DFT results

La3Ga3Al2O12 (Ia-3d) / r2SCAN / donor level depth E_C − E_D (hydrogenic model): 48.11 meV / donor Bohr radius: 11.7 Å / ε_static (point-charge screening): 12.7
As2Te3 (arsenic(III) telluride) (Pnn2) / r2SCAN+rVV10 / ΔH_f: 0.02 eV per atom; vs experimental value: As2Te3 (monoclinic, C2/m): formation enthalpy = -37.7 kJ/mol (298.15 K)
Mg5SeS4 (R-3m) / HSE06+D3 / calculated E_g: 3.01 eV
Cs2GeCl4 (Fmm2) / r2SCAN+rVV10 / ΔH_f: -1.80 eV per atom